Calculated properties

* (101) face of α-cristobalite (SiO2) bearing 4.9 single silanols (≡Si–OH) per square nanometre, reaction La-O-H* + LaCp3 → La-O-La(C5H5)2* + CpH (next cycle's ligand exchange; following O-H* + LaCp3 → O-La(C5H5)2* + CpH and then O-La(C5H5)2* + H2O → O-La(C5H5)(OH)* + CpH and then O-La(C5H5)(OH)* + H2O → O-La(OH)2* + CpH; the grafted La is bonded to two O and two OH of the surface), 1.63 nm² supercell: rev-vdW-DF2//r2SCAN+rVV10 (remark: r2SCAN+rVV10 missed its lab check on barriers; a higher saddle may lie on the way; the reference surface relaxed to a lower form; the starting fragment isn't quite the equation's) energy barrier relative to the adsorbed reactants 0.84 eV, transition-state energy relative to the separated reactants -0.64 eV, reverse barrier from the adsorbed products 0.53 eV